Simulation summary

crystal  system  functional  remark  result
a free-standing (101) film of 6 cation layers cut from tetragonal (P42/nmc) Hf0.5Zr0.5O2  indexed on a 3.6 × 3.6 × 5.2 Å cell, Hf and Zr in alternate planes, with 2 H2O taken up on each face, doped with 2 Y for Hf and 1 O vacancy per 45 Å² cell, dopants in the outermost cation layer at the face with the higher vacuum level before doping  PBEsol on r2SCAN+rVV10 geometries  not checked against measurements; sensitive to the arrangement of H  vacuum-level shift on doping at the face where the level was initially higher minus that at the face where it was initially lower -1.52 eV
isolated slab with 6 metal-atom layers built from bulk ferroelectric Pca21 ZrO2 in the (111) orientation  polar axis c, with 1 × (OH⁻ added on the positive face and H⁺ added on the negative face), doped with 1 Ge for Zr per 46 Å² cell, dopants in the outermost cation layer at the polarization's negative face  r2SCAN+rVV10  not checked against measurements; includes a lasting rearrangement of the host; sensitive to the arrangement of H  change in vacuum-level offset upon doping (positive-polarization face minus negative-polarization face) -0.21 eV
isolated slab with 6 metal-atom layers built from bulk ferroelectric Pca21 HfO2 in the (001) orientation  polar axis c, 1×2 cell, with 2 × (OH⁻ added on the positive face and H⁺ added on the negative face), doped with 2 N for O and 1 O vacancy per 52 Å² cell, dopants in the middle layers  r2SCAN+rVV10  not checked against measurements; the doped film is only metastable; includes a rearrangement of a face; sensitive to the arrangement of H; its sign can depend on which middle layer the dopants took  change in vacuum-level offset upon doping (positive-polarization face minus negative-polarization face) -0.31 eV
a free-standing (111) film of 6 cation layers cut from polar orthorhombic (Pca21) HfO2  polar axis c, with 1 × (OH⁻ added on the positive face and H⁺ added on the negative face), doped with 2 La for Hf and 1 O vacancy per 45 Å² cell, dopants in the outermost cation layer at the polarization's negative face  LDA on r2SCAN+rVV10 geometries  not checked against measurements; includes a lasting rearrangement of the host; sensitive to the arrangement of H  change in vacuum-level offset upon doping (positive-polarization face minus negative-polarization face) 0.67 eV
a free-standing (111) film of 6 cation layers cut from polar orthorhombic (Pca21) ZrO2  polar axis c, with 1 × (OH⁻ added on the positive face and H⁺ added on the negative face), doped with 1 Si for Zr per 46 Å² cell, dopants in the outermost cation layer at the polarization's negative face  PBEsol on r2SCAN+rVV10 geometries  not checked against measurements; includes a lasting rearrangement of the host; sensitive to the arrangement of H  change in vacuum-level offset upon doping (positive-polarization face minus negative-polarization face) -0.77 eV